Within N12, Cd4Zn6Te3SSe6 [Pm] is found to have a Cd<sub>2</sub>Zn<sub>3</sub>S<sub>2</sub>Se<sub>3</sub>–Cd<sub>2</sub>Zn<sub>3</sub>Te<sub>2</sub>Se<sub>3</sub> mixing energy (R3m endmembers as reference) of 13.62 meV atom⁻¹.